First-principles data

## Sn3SiO8 in R-3, no. 148, (10-10) biaxial strain, ε = -3%
GGA-PBE results
lattice parameter c: 8.649 Å
mass density: 7.062 g/cm^3
average nearest-neighbor distance ⟨dNN⟩: 1.903 Å
minimum first-shell distance around Si: 1.793 Å
maximum first-shell bond length around silicon: 1.867 Å
strain along the (10-10) plane normal: 2.170 %

## Si5Ge3 in P-43m, no. 215, at p = 2 GPa
HSE results
calculated E_gap: 1.02 eV

## Eu2TiO4 (europium titanium oxide) in I4/mmm, no. 139
LDA results
lattice constant a: 3.824 Å
lattice parameter c: 12.04 Å
mass density: 7.842 g/cm^3
average nearest-neighbor distance ⟨dNN⟩: 2.047 Å
experiment: a = 3.883, c = 12.532 Å (K2NiF4 type)

## Sc3AlO6 (scandium aluminum oxide) in R-3, no. 148
MACE-MPA-0 (machine-learned potential) results
cell volume per atom: 11.1 Å³ per atom

## SnSi3C2Ge2 in Pm, no. 6, under +2.4% shear between [001] and [010]
GFN1-xTB (tight binding) results
remark: doubtful: it relaxed to a cell whose proportions differ from the given one's by over 8%
N(E) within ~0.2 eV of EF: 0.239 states/eV per atom
total energy per atom referenced to zero strain: 1.396 meV atom⁻¹
shearing stress (τ): 1.160 GPa

## Ca2ZrTiO6 (calcium zirconium titanium oxide) in I4/m, no. 87
GGA-PBE results
lowest Γ-point phonon frequency excluding acoustic modes (imaginary reported as negative): -141.2 cm⁻¹

## Sn4C3Ge in R3m, +2.4% biaxial strain in the (0001) plane
rev-vdW-DF2 results
N(E) within ~0.2 eV of EF: 0.151 states/eV per atom

## TiTaAl6 in Cmmm
GGA-PBE results
ΔHf: -0.37 eV per atom

## otavite (CdCO3), biaxially strained by +1.5% in the (10-10) plane, cell otherwise fixed
GGA-PBEsol results
remark: doubtful
harmonic average of the effective mass of holes over crystal directions: 1.727 mₑ

## t-ZrO2, at p = 2.5 GPa
GGA-PBE results
remark: doubtful
harmonic average of the effective mass of holes over crystal directions: 1.490 mₑ

## ZnTe (zinc telluride), biaxially strained by +2.25% in the (001) plane, cell otherwise fixed
SCAN results
total energy per atom referenced to zero strain: 8.955 meV atom⁻¹
mean biaxial stress (tension positive): 2.312 GPa

## GeSiO4 in C2, no. 5
HSE06@PBE results
calculated E_gap: 6.08 eV

## Sb2Te3 in Pnma, +1% biaxial strain in the (100) plane
PBE+D3(BJ) results
remark: doubtful
calculated E_gap: 0.39 eV
experiment: unstrained Sb2Te3 (R-3m): band gap = 0.3 eV (300 K)

## HgZnSe2 (mercury zinc selenide) in P3m1, no. 156, (10-10) biaxial strain, ε = +0.8%
Stillinger-Weber (force field) results
cell volume per atom: 25.5 Å³ per atom

## Cs2PbSnBr6 in P4/mmm
PBE+D3(BJ) results
calculated minimum direct band gap: 1.062 eV

## TaSi5C6 in P3m1
PET-OMat-S (machine-learned potential) results
cell volume per atom: 11.1 Å³ per atom